Calculated properties

PBEsol gives ordered Sc0.25In0.25Al0.5N (space group C2/m) (-1% biaxial strain in the (001) plane) a volume per atom of 9.9 Å^3/atom.
PBEsol gives Zr3Hf2AlC2 (space group P3m1) a volume per atom of 17.3 Å^3/atom.